DFT results

* Zr5S8 (C2/m), neutral Zr vacancy (site 2 of 3), 26-atom cell, Zr-rich: PET-MAD-S 1.6 (machine-learned potential) formation energy 3.72 eV
* Fe3GaSn2 (P6/mmm), neutral Sn-on-Ga antisite (Sn_Ga), 36-atom cell, μ_i = μ_i(pure element): PET-OMat-S+D3(BJ) (machine-learned potential) formation energy 0.18 eV